Computed values

Compound, Symmetry, System, Theory, Remark, Result
Ca2Hf3O8, C2/m, -, DFT (PBEsol), -, mean atomic volume 13.9 Å^3/atom
PdAuSnSb, P3m1, -, DFT (PBEsol), -, mean atomic volume 21.3 Å^3/atom
Ga2Al3BAs6, Pm, "indium dopant on a gallium site (InGa) (site 2 of 2), 1 of 4 replaced", PET-OMat-S (machine-learned potential), -, substitution energy 0.47 eV
Y2ScAlN4, I-4, "oxygen dopant on a nitrogen site (ON), dopant: O, 25%", DD-r2SCANH, -, computed widest band gap in the vicinity of the Fermi level 1.483 eV; computed HOMO-LUMO energy gap ΔE_HL 0.523 eV; net μ_spin per cell 1 Bohr magnetons; maximum local spin moment 0.105 Bohr magnetons
Pt2Au2Cu3, P-1, "neutral copper-on-gold antisite defect (CuAu), supercell of 28 atoms", r2SCAN meta-GGA, -, D(E) averaged from about 0.4 eV below to about 0.4 eV above E_F 0.408 states/eV per atom
Cd8SeTe7, R3m, "chlorine dopant on a tellurium site (ClTe) (site 5 of 7), dopant: Cl, 14.3%", DFT (PBEsol), doubtful, net μ_spin per cell 0.107 Bohr magnetons; maximum local spin moment 0.029 Bohr magnetons
Sr4SnO6, R-3c, -, r2SCAN meta-GGA, -, lattice constant a 9.895 Å; lattice parameter c 12.04 Å
Ba4CaF10, I4/m, -, HSE06 hybrid DFT, -, computed band gap 8.69 eV